DFT results

With a fit to the RPA's screening (on r2SCAN's bands), we obtain for BeSiAs₂ (P-4m2, tetragonal) a screening parameter of 1.25 Å⁻¹.
Calculations on Ba₇Cd₂Zn₄Hf₄O₂₁ (Cmmm, orthorhombic) with a fit to the RPA's screening (on r2SCAN's bands) yield a screening parameter of 1.34 Å⁻¹.
With a fit to the RPA's screening (on r2SCAN's bands), we obtain for barium calcium oxide (BaCa₂O₃) (P-3m1, trigonal) a screening parameter of 1.40 Å⁻¹.
Calculations on cinnabar-type HgSe with a fit to the RPA's screening (on r2SCAN's bands) yield a screening parameter of 1.22 Å⁻¹.